Simulation summary

When C3Ga2Nb5 (R-3m, no. 166) is calculated with SG4, the near-Fermi-level density of states (DOS, window half-width ≈ 0.2 eV) is 0.327 states/eV per atom.
When ZnNbF6 (Fm-3m) (-1.5% biaxial strain in the (001) plane, other dimensions held) is calculated with vdW-DF-C09 (remark: doubtful: the average over energy may be far from the value at the Fermi level itself, and can even change the other way), the near-Fermi-level density of states (DOS, window half-width ≈ 0.2 eV) is 1.785 states/eV per atom.